formula; space group; case; theory; remark; surface energy [J/m²]
Hf2NiGeSi; C2/m, No. 12; (010)-oriented surface, 3.9 Å thick film; r2SCAN+rVV10; doubtful: it includes the strain energy of another functional's geometry; 2.46
In2Ga3P2Sb3; Cm, No. 8; (010)-oriented surface, 8.5 Å thick film; PBEsol+D3(BJ); doubtful: it includes the strain energy of another functional's geometry; 0.79
AgCu2Al4; R-3m, No. 166; (10-11)-oriented surface, 12.0 Å thick film; PET-OMAD-S (machine-learned potential); -; 1.15
ZrTiSn; P-62m; (10-10) surface, 6.4 Å film; r2SCAN+SOC; doubtful: it includes the strain energy of another functional's geometry; 2.04
ZrTa3Al2C2; P3m1, No. 156; (11-20)-oriented surface, 6.2 Å thick film; r2SCAN+SOC; doubtful: it includes the strain energy of another functional's geometry; 2.65
AgCd2AlSe4; I-42m, No. 121; (100)-oriented surface, 15.0 Å thick film; HSE06; -; 0.52
BaLa2Co; P-3m1, No. 164; (11-20)-oriented surface, 4.1 Å thick film; MACE-MPA-0 (machine-learned potential); -; 0.57
Zr2Sn; Pnma, No. 62; (001)-oriented surface, 4.6 Å thick film; r2SCAN+SOC; doubtful: it includes the strain energy of another functional's geometry; 1.69
YPd2Sn2; P4/nmm, No. 129; (100)-oriented surface, 6.6 Å thick film; r²SCAN; -; 1.06
Pd3Cu7; C2/m; (100) surface, 12.9 Å film; MEAM (force field); -; 1.69
NaYTl2Cl6; R-3, No. 148; (10-10)-oriented surface, 8.7 Å thick film; rVV10; doubtful: it includes the strain energy of another functional's geometry; 0.39
In3Te; P4/mmm; (110) surface, 8.3 Å film; HSE06; doubtful: it includes the strain energy of another functional's geometry; 0.26
Sc2PdAu; P4/mmm, No. 123; (110)-oriented surface, 9.4 Å thick film; HSE06; doubtful: it includes the strain energy of another functional's geometry; 1.22
Ga5NPAs3; Imm2, No. 44; (010)-oriented surface, 7.6 Å thick film; r²SCAN; -; 0.67
NiB (nickel monoboride); Cmcm, No. 63; (001)-oriented surface, 8.9 Å thick film; SevenNet-l3i5 (machine-learned potential); -; 1.98
Ag2Cu5; I4/mmm; (001) surface, 11.9 Å film; vdW-DF2; doubtful: it includes the strain energy of another functional's geometry; 0.53
YTlSSe; P63mc, No. 186; (11-20)-oriented surface, 10.1 Å thick film; GGA-PBEsol; -; 0.64
Sc6GeTe5; C2/m; (010) surface, 12.2 Å film; HSE06; doubtful: it includes the strain energy of another functional's geometry; 0.60
Na6AsBi; P-6m2, No. 187; (11-20)-oriented surface, 7.9 Å thick film; PET-MAD-S 1.6 (machine-learned potential); -; 0.42
PtPdIn; C2/m, No. 12; (010)-oriented surface, 8.2 Å thick film; PET-OMat-S (machine-learned potential); -; 1.22
TaW5; C2/m, No. 12; (110)-oriented surface, 9.0 Å thick film; GGA-PBEsol; -; 4.05
NaReO4 (sodium perrhenate); I41/a, No. 88; (001)-oriented surface, 8.7 Å thick film; r²SCAN; -; 0.24
CaAuAgIn; F-43m, No. 216; (110)-oriented surface, 7.3 Å thick film; r2SCAN+rVV10; doubtful: it includes the strain energy of another functional's geometry; 0.86
CsNaCd2Sb2; P-3m1, No. 164; (11-20)-oriented surface, 9.7 Å thick film; LDA; doubtful: it includes the strain energy of another functional's geometry; 0.36
Ta8Mo; I4/mmm, No. 139; (110)-oriented surface, 13.9 Å thick film; PET-MAD-S 1.6 (machine-learned potential); -; 2.55
Ta3V2C5; C2/m, No. 12; (100)-oriented surface, 13.3 Å thick film; HSE06; doubtful: it includes the strain energy of another functional's geometry; 3.36
CuGaOS; P21/c; (110) surface, 8.9 Å film; r2SCAN+rVV10; -; 0.52
NbVSi; Pnma, No. 62; (001)-oriented surface, 3.9 Å thick film; GGA-PBEsol; -; 2.97
CoNiCu; P4mm; (110) surface, 3.5 Å film; GGA-PBEsol; -; 2.38
RuOsTe4; P2/m, No. 10; (110)-oriented surface, 12.8 Å thick film; r2SCAN+SOC; doubtful: it includes the strain energy of another functional's geometry; 0.83
Ti2Rh4Ni2B; I4/mmm, No. 139; (101)-oriented surface, 8.8 Å thick film; HSE06; doubtful: it includes the strain energy of another functional's geometry; 2.38
BaCaAs2; P-6m2, No. 187; (11-20)-oriented surface, 14.2 Å thick film; GGA-PBEsol; -; 0.79